Calculated properties

## gas-phase reaction ZrCl3(hfac) → ZrCl3 + hfac, hfac: hexafluoroacetylacetonato
r2SCAN-D4//PBE0-D3(BJ) results
remark: not checked against measurements
DH_298 (bond dissociation enthalpy): 488.6 kJ/mol

## a-InGaO (In:Ga = 1:1), O atom (bonded to 1 In and 2 Ga; 2.87 Å from the defect) at an O vacancy holding two H (charge 0; as two H on metals; the missing O was bonded to 2 In and 1 Ga; nearest metals Ga at 1.9 Å, In at 2.1 Å, In at 2.2 Å, Ga at 3.6 Å and In at 3.7 Å)
HSE06 on r2SCAN geometries results
remark: such values missed their lab check; a learned potential made the glass
oxygen-17 quadrupolar coupling C_Q: 5.84 MHz